hybrid DFT (HSE06) predicts that ordered In₁.₅Ga₀.₅NAs in Cm (under biaxial strain of +1% in the (010) plane) has a strain-induced change in total energy of 2.180 meV atom⁻¹ and an average in-plane normal stress (+ tensile, − compressive) of 1.732 GPa.